{"compound": "amorphous multicomponent oxide with In, Ga and Zn cations in a mole ratio of 1:4:1", "system": "O atom (bonded to 4 Ga at 1.97 to 2.11 Å), defect-free, melt-quenched sample 7", "method": "r2SCAN with semicore states", "remark": "such values missed their lab check; a learned potential made the glass", "electric quadrupole coupling constant C_Q of the O-17 nucleus [MHz]": 1.54}
{"compound": "amorphous multicomponent oxide with In, Ga and Zn cations in a mole ratio of 1:1:2", "system": "O atom (bonded to 1 In, 1 Ga and 2 Zn; 3.22 Å from the defect) at an O vacancy holding two H (charge +2; as one H on metal and a hydroxyl; the missing O was bonded to 2 In and 2 Zn; nearest metals Zn at 1.9 Å, In at 2.2 Å, In at 2.5 Å, Zn at 2.6 Å and Ga at 3.3 Å)", "method": "HSE06 on r2SCAN geometries", "remark": "such values missed their lab check; a learned potential made the glass", "electric quadrupole coupling constant C_Q of the O-17 nucleus [MHz]": 2.04}